Computed values

Formula; Symmetry; System; Theory; Result
Na4Ti3NiO8; R-3m, no. 166; -; PBE+U; cell volume per atom 11 Å³/atom
ScInAlN3; Cm; -3.6% biaxial strain in the (001) plane; DFT-PBEsol; "a-axis length 17.14 Å; length of lattice vector b 3.252 Å; unit cell dimension c 5.478 Å; crystal density 4.976 g/cm3; average nearest-neighbor distance ⟨dNN⟩ 1.973 Å; minimum first-shell coordination distance d_min of N 1.878 Å"
Ti2MoNi; P4/mmm, no. 123; -; DFT-PBEsol; lowest ω_opt(Γ) (< 0 if imaginary) 114.1 1/cm
ordered AuCl0.5Br0.5; P4/mmm, no. 123; -; DFT-PBE; calculated bandgap energy 0.0 eV